We ran PBE on orthorhombic Ti2CuAl in Pmmm, orthorhombic (+3% [001]/[100] shear strain) and found that its density of states within about 0.2 eV of the Fermi energy is 1.017 states/eV per atom, its strain energy E_s is 1.823 meV atom⁻¹ and its shear stress is 1.260 GPa.